(0001) face of α-quartz SiO2 with 9.7 geminal silanols per nm², after 9.7 OH per nm² were substituted by F, cell area 1.44 nm² / r2SCAN+rVV10 / valence band maximum of the slab relative to vacuum -9.31 eV / E_LUMO − E_vac of the slab -2.77 eV